Computed values

compound & symmetry & method & result \\
\hline
La$_3$Ge$_4$Si$_2$ & C2/m, no. 12 & r2SCAN & ⟨V$_{Bader}$⟩(La) 23.2 Å^3; ⟨V$_{Bader}$⟩(Ge) 23.9 Å^3; ⟨V$_{Bader}$⟩(Si) 22.4 Å^3 \\
Y3Rh9Zn3Si2 & P-62m & r2SCAN & ⟨V$_{Bader}$⟩(Y) 13.5 Å^3; ⟨V$_{Bader}$⟩(Rh) 18.7 Å^3; ⟨V$_{Bader}$⟩(Zn) 12.2 Å^3; ⟨V$_{Bader}$⟩(Si) 10.1 Å^3 \\
AlPtTi & P6$_3$/mmc, no. 194 & r2SCAN & ⟨V$_{Bader}$⟩(Ti) 10.5 Å^3; ⟨V$_{Bader}$⟩(Pt) 29.2 Å^3; ⟨V$_{Bader}$⟩(Al) 7.1 Å^3 \\
Sn$_6$Au$_2$Pt & P-31m, no. 162 & r2SCAN & ⟨V$_{Bader}$⟩(Pt) 27.4 Å^3; ⟨V$_{Bader}$⟩(Au) 26.0 Å^3; ⟨V$_{Bader}$⟩(Sn) 24.6 Å^3 \\
RuFe$_3$Y$_2$ & P6$_3$/mmc, no. 194 & r2SCAN & ⟨V$_{Bader}$⟩(Y) 15.1 Å^3; ⟨V$_{Bader}$⟩(Fe) 16.6 Å^3; ⟨V$_{Bader}$⟩(Ru) 22.7 Å^3 \\
MnRbPO$_4$ & P2$_1$, no. 4 & r2SCAN+U & ⟨V$_{Bader}$⟩(Rb) 26.6 Å^3; ⟨V$_{Bader}$⟩(Mn) 12.3 Å^3; ⟨V$_{Bader}$⟩(P) 2.8 Å^3; ⟨V$_{Bader}$⟩(O) 17.3 Å^3 \\
NiScC & P4$_2$/mmc, no. 131 & r2SCAN & ⟨V$_{Bader}$⟩(Sc) 10.2 Å^3; ⟨V$_{Bader}$⟩(Ni) 15.3 Å^3; ⟨V$_{Bader}$⟩(C) 13.4 Å^3 \\
BiSn$_3$V$_{12}$ & Pmmm, no. 47 & r2SCAN & ⟨V$_{Bader}$⟩(V) 13.0 Å^3; ⟨V$_{Bader}$⟩(Sn) 22.1 Å^3; ⟨V$_{Bader}$⟩(Bi) 24.3 Å^3 \\
IrCo$_5$ & P-62m, no. 189 & r2SCAN & ⟨V$_{Bader}$⟩(Co) 10.4 Å^3; ⟨V$_{Bader}$⟩(Ir) 16.5 Å^3 \\
Pd$_2$Hf$_3$Si$_3$ & Cmcm, no. 63 & r2SCAN & ⟨V$_{Bader}$⟩(Hf) 14.7 Å^3; ⟨V$_{Bader}$⟩(Pd) 18.6 Å^3; ⟨V$_{Bader}$⟩(Si) 16.6 Å^3 \\
Sn$_3$Au$_2$Ca & C2/m, no. 12 & r2SCAN & ⟨V$_{Bader}$⟩(Ca) 14.7 Å^3; ⟨V$_{Bader}$⟩(Au) 27.6 Å^3; ⟨V$_{Bader}$⟩(Sn) 25.6 Å^3 \\
C$_6$H$_8$N$_2$O$_2$S & P-1, no. 2 & r2SCAN+rVV10 & ⟨V$_{Bader}$⟩(C) 7.5 Å^3; ⟨V$_{Bader}$⟩(H) 5.5 Å^3; ⟨V$_{Bader}$⟩(O) 17.9 Å^3; ⟨V$_{Bader}$⟩(N) 12.6 Å^3; ⟨V$_{Bader}$⟩(S) 30.0 Å^3 \\
MoWV & Cm, no. 8 & r2SCAN & ⟨V$_{Bader}$⟩(V) 10.6 Å^3; ⟨V$_{Bader}$⟩(W) 17.9 Å^3; ⟨V$_{Bader}$⟩(Mo) 16.2 Å^3 \\
La$_3$SiN & P4/mbm, no. 127 & r2SCAN+rVV10 & ⟨V$_{Bader}$⟩(La) 24.1 Å^3; ⟨V$_{Bader}$⟩(Si) 37.7 Å^3; ⟨V$_{Bader}$⟩(N) 14.6 Å^3 \\
PbCr5Se8 & C2/m & r2SCAN & ⟨V$_{Bader}$⟩(Pb) 33.7 Å^3; ⟨V$_{Bader}$⟩(Cr) 10.7 Å^3; ⟨V$_{Bader}$⟩(Se) 27.4 Å^3 \\
Hf4Pd15In & P4/mmm & r2SCAN & ⟨V$_{Bader}$⟩(Hf) 12.4 Å^3; ⟨V$_{Bader}$⟩(Pd) 16.8 Å^3; ⟨V$_{Bader}$⟩(In) 14.9 Å^3 \\
Ga$_8$Au$_3$Sr$_3$ & C2/m, no. 12 & r2SCAN & ⟨V$_{Bader}$⟩(Sr) 18.0 Å^3; ⟨V$_{Bader}$⟩(Au) 27.0 Å^3; ⟨V$_{Bader}$⟩(Ga) 19.5 Å^3 \\
YSc5S6 & C2/m & r2SCAN & ⟨V$_{Bader}$⟩(Y) 14.4 Å^3; ⟨V$_{Bader}$⟩(Sc) 10.9 Å^3; ⟨V$_{Bader}$⟩(S) 25.0 Å^3 \\
CaCs$_2$Te$_2$ & Ibam, no. 72 & r2SCAN+rVV10 & ⟨V$_{Bader}$⟩(Cs) 44.5 Å^3; ⟨V$_{Bader}$⟩(Ca) 16.0 Å^3; ⟨V$_{Bader}$⟩(Te) 66.4 Å^3 \\
MgAg2Ga2 & C2/m & r2SCAN & ⟨V$_{Bader}$⟩(Mg) 6.2 Å^3; ⟨V$_{Bader}$⟩(Ag) 20.5 Å^3; ⟨V$_{Bader}$⟩(Ga) 20.3 Å^3 \\
K$_2$TeOF$_4$ & Cmcm, no. 63 & r2SCAN & ⟨V$_{Bader}$⟩(K) 19.7 Å^3; ⟨V$_{Bader}$⟩(Te) 17.9 Å^3; ⟨V$_{Bader}$⟩(O) 17.8 Å^3; ⟨V$_{Bader}$⟩(F) 16.2 Å^3 \\
IrMgNd$_4$ & F-43m, no. 216 & r2SCAN & ⟨V$_{Bader}$⟩(Nd) 28.4 Å^3; ⟨V$_{Bader}$⟩(Mg) 29.8 Å^3; ⟨V$_{Bader}$⟩(Ir) 33.4 Å^3 \\
Au$_2$YSi & Cmcm, no. 63 & r2SCAN & ⟨V$_{Bader}$⟩(Y) 14.8 Å^3; ⟨V$_{Bader}$⟩(Au) 23.0 Å^3; ⟨V$_{Bader}$⟩(Si) 15.3 Å^3 \\
chromium sesquisulfide (Cr$_2$S$_3$) & R-3c, no. 167 & r2SCAN & ⟨V$_{Bader}$⟩(Cr) 9.7 Å^3; ⟨V$_{Bader}$⟩(S) 22.0 Å^3 \\
ZnAu$_3$Cu$_3$ & P6$_3$/m, no. 176 & r2SCAN & ⟨V$_{Bader}$⟩(Cu) 11.4 Å^3; ⟨V$_{Bader}$⟩(Au) 18.6 Å^3; ⟨V$_{Bader}$⟩(Zn) 11.1 Å^3 \\
Sr3Cu2Ge4 & C2/m & r2SCAN & ⟨V$_{Bader}$⟩(Sr) 19.9 Å^3; ⟨V$_{Bader}$⟩(Cu) 20.7 Å^3; ⟨V$_{Bader}$⟩(Ge) 28.2 Å^3 \\
C$_{16}$H$_{12}$CdN$_{10}$S$_2$ & P-1, no. 2 & r2SCAN+rVV10 & ⟨V$_{Bader}$⟩(Cd) 15.4 Å^3; ⟨V$_{Bader}$⟩(C) 9.8 Å^3; ⟨V$_{Bader}$⟩(N) 15.3 Å^3; ⟨V$_{Bader}$⟩(H) 6.0 Å^3; ⟨V$_{Bader}$⟩(S) 29.9 Å^3 \\
Sn$_4$AgCu$_3$Ca$_2$ & P-4m2, no. 115 & r2SCAN & ⟨V$_{Bader}$⟩(Ca) 15.2 Å^3; ⟨V$_{Bader}$⟩(Cu) 18.7 Å^3; ⟨V$_{Bader}$⟩(Ag) 22.6 Å^3; ⟨V$_{Bader}$⟩(Sn) 27.2 Å^3 \\
V3MnIr6 & P21/m & r2SCAN & ⟨V$_{Bader}$⟩(V) 8.8 Å^3; ⟨V$_{Bader}$⟩(Mn) 9.8 Å^3; ⟨V$_{Bader}$⟩(Ir) 16.9 Å^3 \\
ordered Zr$_{0.5}$Ti$_{0.5}$Fe & P4/mmm, no. 123 & r2SCAN & ⟨V$_{Bader}$⟩(Zr) 14.5 Å^3; ⟨V$_{Bader}$⟩(Ti) 10.7 Å^3; ⟨V$_{Bader}$⟩(Fe) 17.8 Å^3 \\
SnAu$_2$Ba$_2$ & C2/c, no. 15 & r2SCAN & ⟨V$_{Bader}$⟩(Ba) 27.8 Å^3; ⟨V$_{Bader}$⟩(Au) 30.2 Å^3; ⟨V$_{Bader}$⟩(Sn) 35.3 Å^3 \\
TlBe$_2$Zr$_2$ & Cmmm, no. 65 & r2SCAN & ⟨V$_{Bader}$⟩(Zr) 16.4 Å^3; ⟨V$_{Bader}$⟩(Be) 8.1 Å^3; ⟨V$_{Bader}$⟩(Tl) 29.8 Å^3 \\